Simulation summary

r2SCAN+rVV10 gives a surface Zr atom (bonded to 6 O, and to O of the adsorbate; 1.5 Å below the adsorbate-free surface's top heavy atom) beside the adsorbed product of the step O-Zr(NEtMe)3* + H2O → O-Zr(NEtMe)2(OH)* + HNEtMe (earlier: Zr(NEtMe)4 binds at O-H and loses NEtMe as HNEtMe) on hydroxylated monoclinic ZrO2 (-111) facet with 4.5 μ-OH groups per nm² (θ = 0.75 nm⁻²) (remark: the product may have lower forms) a shortest bond length Zr-O of 2.06 Å, a longest bond length Zr-O of 2.29 Å and a bond length Zr-O (to the adsorbate) of 2.25 Å.